chalcopyrite BeSiN2 (space group I-42d) | r2SCAN | density: 3.242 g/cm³ | mean nearest-neighbour distance: 1.749 angstrom | lattice parameter along the a axis: 4.054 angstrom | c: 8.120 angstrom | average N-site bond length (4 nearest neighbors): 1.756 angstrom [observed: BeSiN2 (wurtzite, P63mc): density = 3.24 g/cm³ (calculated from lattice parameters, X-ray)]
Pt4Ag (space group R-3m) | PBEsol | density: 19.32 g/cm³ | mean nearest-neighbour distance: 2.756 angstrom | lattice parameter along the a axis: 2.756 angstrom | c: 34.81 angstrom | average Pt-site bond length (12 nearest neighbors): 2.781 angstrom
SrNiGe (space group P4/nmm) | r2SCAN | density: 5.535 g/cm³ | mean nearest-neighbour distance: 2.653 angstrom | lattice parameter along the a axis: 4.250 angstrom | c: 7.274 angstrom | average Sr-site bond length (10 nearest neighbors): 3.258 angstrom
LiAg2Cu2 (space group Cmcm) | r2SCAN | density: 8.168 g/cm³ | mean nearest-neighbour distance: 2.610 angstrom | lattice parameter along the a axis: 3.839 angstrom | b: 19.30 angstrom | c: 3.838 angstrom | mean Ag–neighbor distance (12 nearest neighbors): 2.796 angstrom
CsSiH2 (space group C2) | r2SCAN | density: 2.447 g/cm³ | mean nearest-neighbour distance: 1.922 angstrom | lattice parameter along the a axis: 12.28 angstrom | b: 5.778 angstrom | c: 8.312 angstrom | conventional unit cell angle β: 131.4 deg
SrCaAu2Sn2 (space group P-3m1) | r2SCAN | density: 8.230 g/cm³ | mean nearest-neighbour distance: 2.966 angstrom | lattice parameter along the a axis: 4.802 angstrom | c: 7.668 angstrom | average Sn-site bond length (3 nearest neighbors): 2.775 angstrom
Y2Mn2CoCuGe4 (space group C222) | r2SCAN | density: 6.812 g/cm³ | mean nearest-neighbour distance: 2.563 angstrom | lattice parameter along the a axis: 5.683 angstrom | b: 10.57 angstrom | c: 5.687 angstrom | average Cu-site bond length (4 nearest neighbors): 2.478 angstrom
LiRu2B2 (space group P4/mbm) | r2SCAN | density: 8.009 g/cm³ | mean nearest-neighbour distance: 2.123 angstrom | lattice parameter along the a axis: 5.773 angstrom | c: 2.870 angstrom | average Li-site bond length (14 nearest neighbors): 2.542 angstrom
cubic spinel cadmium indate, +0.5% axial strain in the [001] direction | HSE06 | density: 6.942 g/cm³ | mean nearest-neighbour distance: 2.184 angstrom | shortest Cd nearest-neighbour distance: 2.202 angstrom | maximum first-shell Cd–neighbour separation r_max: 2.202 angstrom | average lateral strain: -0.196 % [observed: unstrained CdIn2O4 (spinel, Fd-3m): density = 6.92 g/cm³ (powder)]
MgGaBi (space group F-43m) | r2SCAN | density: 6.302 g/cm³ | mean nearest-neighbour distance: 2.960 angstrom | lattice parameter along the a axis: 6.835 angstrom | average Ga-site bond length (4 nearest neighbors): 2.960 angstrom
Hf2ZnAl3 (space group R-3m) | r2SCAN | density: 8.304 g/cm³ | mean nearest-neighbour distance: 2.743 angstrom | lattice parameter along the a axis: 5.259 angstrom | c: 12.61 angstrom | average Hf-site bond length (16 nearest neighbors): 3.095 angstrom
Hg5S4Se (space group Imm2) | r2SCAN | density: 7.526 g/cm³ | mean nearest-neighbour distance: 2.571 angstrom | lattice parameter along the a axis: 4.226 angstrom | b: 21.14 angstrom | c: 5.977 angstrom | average Hg-site bond length (4 nearest neighbors): 2.590 angstrom
ZrCu2 (space group Cmcm) | r2SCAN | density: 7.805 g/cm³ | mean nearest-neighbour distance: 2.594 angstrom | lattice parameter along the a axis: 3.581 angstrom | b: 11.88 angstrom | c: 4.367 angstrom | average distance from the Cu site to the atoms in its nearest-neighbour shell: 2.709 angstrom
Cs2LiSb (space group F-43m) | PBEsol | density: 4.496 g/cm³ | mean nearest-neighbour distance: 3.617 angstrom | lattice parameter along the a axis: 8.353 angstrom | average Cs-site bond length (8 nearest neighbors): 3.617 angstrom
SrPbTi2SnO8 (space group Cm) | HSE06 | density: 5.764 g/cm³ | mean nearest-neighbour distance: 2.024 angstrom | lattice parameter along the a axis: 12.08 angstrom | b: 6.090 angstrom | c: 5.332 angstrom | conventional unit cell angle β: 110.6 deg
BaMg3O4 (space group Pm-3m) | r2SCAN | density: 4.208 g/cm³ | mean nearest-neighbour distance: 2.383 angstrom | lattice parameter along the a axis: 4.765 angstrom | mean Mg–neighbor distance (6 nearest neighbors): 2.383 angstrom | mean Ba–neighbor distance (6 nearest neighbors): 2.383 angstrom